Simulation summary

Within HSE06, a two-dimensional (2D) nanosheet of ordered Hf0.25Zr0.25Ti0.5S2 is found to have an electron affinity (EA) of 5.4 eV.

Within r2SCAN, a slab model of the (100) surface of SnPd2Pt2 (film thickness ca. 9 Å, Miller indices {100} in the underlying tetragonal lattice, Ni substitution at the outermost Pd positions) is found to have a total magnetic moment per atom of 0.2 Bohr magnetons per atom.

Within MS-PBEl, the (100) surface of In2AsSb [C2/m] (13.5 Å film) is found to have a density of states N(E) averaged over approximately EF ± 0.2 eV of 0.557 states/eV per atom.

Zn3Ni4Mn2(1 1 0) surface [No. 12] (9.9-Å-thick slab) was studied in PET-OMat-S (machine-learned potential), where its γ_surf equals 1.8 J m-2.